Simulation summary

1. vacancy on the Si site near the SiO2-on-4H-SiC(1-100) interface, depth 1.1 Å on the 4H-SiC side of interface 2, 3C+1O coordination: HISS (remark: one site in one model; the defect moves or rebonds away from this site; includes a wider rearrangement of the stack; its rebonding leaves an atom further out short of a bond; a broken-symmetry spin state; the same calculation in HSE06 missed its lab check) transition level above valence band of 4H-SiC (0/-2) 2.67 eV
2. a Si dangling bond (backed by three C) with N in place of the Si near the interface of Al2O3 on 4H-SiC(0001), 0.9 Å into the 4H-SiC from interface 1, the Si face, (0001), of 4H-SiC against Al2O3: HISS (remark: one site in one model; one charge is only metastable; the same calculation in HSE06 missed its lab check) transition level above valence band of 4H-SiC (+2/+1) -0.20 eV, transition level above valence band of 4H-SiC (-1/-2) 3.78 eV